First-principles data

Formula & Case & Method & Remark & Core-level Pt 4f7/2 binding energy (from the Fermi level, calibrated to one measured line) [eV] & Core-level Pt 4f7/2 binding-energy shift (relative to the substrate's own line) [eV] & Initial-state part of the Pt 4f7/2 shift (relative to the substrate's own line) [eV] & Final-state (screening) part of the Pt 4f7/2 shift (relative to the substrate's own line) [eV] \\
\hline
bare (111)-oriented platinum surface & surface Pt atom (bonded to 9 Pt, and to Si of the adsorbate; 0.1 Å above the adsorbate-free surface's top heavy atom) beside reacted SiH4 (split into SiH (on Pt) and 3 × H (on Pt)), adsorbed at a surface density of 0.94 × 10¹⁴ per cm² & r²SCAN ΔSCF on r²SCAN+rVV10 geometries & its lab check passed, but had no case like this; other products may be lower & 71.49 & 0.43 & 0.02 & 0.41 \\